Simulation summary

[r2SCAN+U] orthorhombic Er2Cu2O5 [Pna21, No. 33] (remark: 4f levels left out): energy above the hull (EAH) = 19 meV per atom, volumetric mass density = 7.86 g cm⁻³, net magnetic moment excluding 4f moments = 0.00 μB per formula unit
[r²SCAN] monoclinic Rb2KPuF6 [C2/m, No. 12]: energy above the hull (EAH) = 36 meV per atom, cohesive energy = 4.49 eV per atom, volumetric mass density = 4.51 g cm⁻³, spin-orbit-corrected formation energy per atom = -3.392 eV per atom